Computed values

Task: estimate the HSE06 result for an O vacancy near the interface of Hf0.5Zr0.5O2/SiO2 on Si(001) (3.6 Å into the amorphous Hf0.5Zr0.5O2 from interface 2, the first interface of SiO2 with Hf0.5Zr0.5O2, at a site bonded to 1 Hf + 3 Zr) (remark: one site in one model; one charge is only metastable; the glass itself may hold the carrier; the defect moves or rebonds away from this site; not converged with the cell's size; a lower structure may be missing; this method missed its lab check).
Answer: (+2/0) charge transition level above the Si VBM 1.14 eV, (+2/0) charge transition level below the CBM of Si -0.01 eV, Fermi level above the amorphous SiO2 VBM at which charge states +2 and 0 have equal formation energy 4.61 eV, (+2/0) charge transition level below the CBM of amorphous SiO2 2.86 eV, Fermi level above the amorphous Hf0.5Zr0.5O2 VBM at which charge states +2 and 0 have equal formation energy 4.30 eV and (+2/0) charge transition level below the CBM of amorphous Hf0.5Zr0.5O2 1.01 eV